## Zr2Ir3Si4 (Cmce)
r2SCAN meta-GGA results
zirconium electric field gradient (V$_{zz}$): -8.71 ×10²¹ V/m²
asymmetry parameter of the electric field gradient at Zr: 0.43
modulus of the zirconium nuclear quadrupole coupling e²Qq/h: 37.1 MHz
max. NQR freq. (Zr): 10.8 MHz

## Ba$_2$MnF$_6$ (P$\bar{3}$m1, No. 164)
r2SCAN+U results
barium electric field gradient (V$_{zz}$): -12.2 ×10²¹ V/m²
asymmetry parameter of the electric field gradient at Ba: 0.00
modulus of the barium nuclear quadrupole coupling e²Qq/h: 69.7 MHz
max. NQR freq. (Ba): 34.9 MHz
manganese electric field gradient (V$_{zz}$): 2.84 ×10²¹ V/m²
asymmetry parameter of the electric field gradient at Mn: 0.00

## ScWN$_3$ (P2$_1$/m, No. 11)
r2SCAN meta-GGA results
scandium electric field gradient (V$_{zz}$): 2.64 ×10²¹ V/m²
asymmetry parameter of the electric field gradient at Sc: 0.48
modulus of the scandium nuclear quadrupole coupling e²Qq/h: 14.1 MHz
max. NQR freq. (Sc): 2.94 MHz
tungsten electric field gradient (V$_{zz}$): -12.4 ×10²¹ V/m²
asymmetry parameter of the electric field gradient at W: 0.39

## Ba3CaY3Te8 (R-3m)
r2SCAN+rVV10 results
barium electric field gradient (V$_{zz}$): 3.66 ×10²¹ V/m²
asymmetry parameter of the electric field gradient at Ba: 0.95
modulus of the barium nuclear quadrupole coupling e²Qq/h: 20.9 MHz
max. NQR freq. (Ba): 11.9 MHz
calcium electric field gradient (V$_{zz}$): 0.19 ×10²¹ V/m²
asymmetry parameter of the electric field gradient at Ca: 0.00

## La2Zn5Al3 (Ibam)
r2SCAN meta-GGA results
lanthanum electric field gradient (V$_{zz}$): 5.70 ×10²¹ V/m²
asymmetry parameter of the electric field gradient at La: 0.04
modulus of the lanthanum nuclear quadrupole coupling e²Qq/h: 28.4 MHz
max. NQR freq. (La): 6.09 MHz

## Mg2AgAu5 (Pbam)
r2SCAN meta-GGA results
magnesium electric field gradient (V$_{zz}$): -0.13 ×10²¹ V/m²
asymmetry parameter of the electric field gradient at Mg: 0.09
modulus of the magnesium nuclear quadrupole coupling e²Qq/h: 0.606 MHz
max. NQR freq. (Mg): 0.181 MHz
silver electric field gradient (V$_{zz}$): -4.03 ×10²¹ V/m²
asymmetry parameter of the electric field gradient at Ag: 0.63

## Y3Ru2Ga9 (Immm)
r2SCAN meta-GGA results
ruthenium electric field gradient (V$_{zz}$): -2.18 ×10²¹ V/m²
asymmetry parameter of the electric field gradient at Ru: 0.13
modulus of the ruthenium nuclear quadrupole coupling e²Qq/h: 24.2 MHz
max. NQR freq. (Ru): 7.25 MHz

## LiYCdCl6 (P-31c)
r2SCAN+rVV10 results
lithium electric field gradient (V$_{zz}$): -0.006 ×10²¹ V/m²
asymmetry parameter of the electric field gradient at Li: 0.00
modulus of the lithium nuclear quadrupole coupling e²Qq/h: 0.0055 MHz
max. NQR freq. (Li): 0.0028 MHz
yttrium electric field gradient (V$_{zz}$): 0.98 ×10²¹ V/m²
asymmetry parameter of the electric field gradient at Y: 0.00

## HfGe(BO$_3$)$_2$ (R$\bar{3}$, No. 148)
r2SCAN meta-GGA results
germanium electric field gradient (V$_{zz}$): -1.33 ×10²¹ V/m²
asymmetry parameter of the electric field gradient at Ge: 0.00
modulus of the germanium nuclear quadrupole coupling e²Qq/h: 6.32 MHz
max. NQR freq. (Ge): 1.05 MHz
hafnium electric field gradient (V$_{zz}$): -6.92 ×10²¹ V/m²
asymmetry parameter of the electric field gradient at Hf: 0.00

## Cs3KCd2Sn2 (Pm)
r2SCAN meta-GGA results
potassium electric field gradient (V$_{zz}$): -0.67 ×10²¹ V/m²
asymmetry parameter of the electric field gradient at K: 0.86
modulus of the potassium nuclear quadrupole coupling e²Qq/h: 0.972 MHz
max. NQR freq. (K): 0.543 MHz
cadmium electric field gradient (V$_{zz}$): -24.9 ×10²¹ V/m²
asymmetry parameter of the electric field gradient at Cd: 0.25

## Rb$_2$U$_3$Po$_6$ (C2/m, No. 12)
r2SCAN+rVV10 results
rubidium electric field gradient (V$_{zz}$): -2.59 ×10²¹ V/m²
asymmetry parameter of the electric field gradient at Rb: 0.03
modulus of the rubidium nuclear quadrupole coupling e²Qq/h: 8.35 MHz
max. NQR freq. (Rb): 4.17 MHz

## Ag4Ni3Sb2O10 (C2/m)
r2SCAN+U results
antimony electric field gradient (V$_{zz}$): 6.60 ×10²¹ V/m²
asymmetry parameter of the electric field gradient at Sb: 0.15
modulus of the antimony nuclear quadrupole coupling e²Qq/h: 86.7 MHz
max. NQR freq. (Sb): 25.9 MHz

## Rh2Cu (C2/m)
r2SCAN meta-GGA results
copper electric field gradient (V$_{zz}$): 0.59 ×10²¹ V/m²
asymmetry parameter of the electric field gradient at Cu: 0.18
modulus of the copper nuclear quadrupole coupling e²Qq/h: 3.15 MHz
max. NQR freq. (Cu): 1.58 MHz

## Ti$_6$FeRh (I4/mmm, No. 139)
r2SCAN meta-GGA results
iron electric field gradient (V$_{zz}$): -2.42 ×10²¹ V/m²
asymmetry parameter of the electric field gradient at Fe: 0.00
rhodium electric field gradient (V$_{zz}$): -1.05 ×10²¹ V/m²
asymmetry parameter of the electric field gradient at Rh: 0.00

## Mn$_2$FeC (P2$_1$/c, No. 14)
r2SCAN meta-GGA results
iron electric field gradient (V$_{zz}$): -5.47 ×10²¹ V/m²
asymmetry parameter of the electric field gradient at Fe: 0.31
carbon electric field gradient (V$_{zz}$): -1.13 ×10²¹ V/m²
asymmetry parameter of the electric field gradient at C: 0.96

## Rb$_3$NaPbO$_4$ (P2$_1$/c, No. 14)
r2SCAN meta-GGA results
sodium electric field gradient (V$_{zz}$): -0.76 ×10²¹ V/m²
asymmetry parameter of the electric field gradient at Na: 0.62
modulus of the sodium nuclear quadrupole coupling e²Qq/h: 1.91 MHz
max. NQR freq. (Na): 1.01 MHz
lead electric field gradient (V$_{zz}$): 4.77 ×10²¹ V/m²
asymmetry parameter of the electric field gradient at Pb: 0.16